Simulation summary

Within r2SCAN+rVV10, a free-standing (111) film of 5 cation layers cut from polar orthorhombic (Pca21) Hf0.5Zr0.5O2 (polar axis c, Hf and Zr in alternate planes, at -3% biaxial strain, bare, faces named by its polarization as cut) (remark: not checked against measurements; the film left that phase as it relaxed, and what it became depends on the search) is found to have a mean cation–O bond length for 3-coordinate O on the positively polarized surface of 2.19 Å, an average Bader charge on O atoms bonded to 3 cations at the positively polarized surface of -1.34 e, a mean cation–O bond length for 4-coordinate O on the positively polarized surface of 2.19 Å and an average Bader charge on O atoms bonded to 4 cations at the positively polarized surface of -1.34 e.
a free-standing (011) film of 8 cation layers cut from polar orthorhombic (Pca21) ZrO2 (polar axis c, with 3 H2O taken up on each face and 1 × (H⁺ taken off on the positive face and H⁺ added on the negative face) per 38 Å² cell) was studied in r2SCAN+rVV10 (remark: not checked against measurements), where its ⟨d_M–O⟩ for μ_3-O at the negative polar surface equals 2.11 Å, its mean Bader charge on O atoms coordinated to 3 cations on the negatively poled surface equals -1.32 e, its average M–OH bond length for OH attached to 1 metal center at the P− surface equals 2.09 Å, its average Bader charge of OH coordinated to 1 cation on the negatively polarized surface equals -0.68 e, its mean metal–OH distance for OH bonded to 2 metal atoms at the negative polar face equals 2.22 Å and its mean Bader charge of μ_2-OH on the face at the negative end of the polarization equals -0.72 e.
a vacuum-separated HfO2 (110) slab containing 12 cation planes and constructed from the cubic structure (space group Fm-3m) (no adsorbates, symmetry imposed) was studied in r2SCAN+rVV10 (remark: not checked against measurements; keeps its phase only while its symmetry is held), where its ⟨d_M–O⟩ for surface μ_3-O equals 2.14 Å and its average Bader charge of 3-fold coordinated surface O equals -1.32 e.